With PBEsol, on the structure from r2SCAN+rVV10, of the electrons alone, at long wavelengths, we obtain for Ag2TeCl6 in P-31m a refractive index n (PBEsol) of 2.636 and a Δn (PBEsol) of 0.130.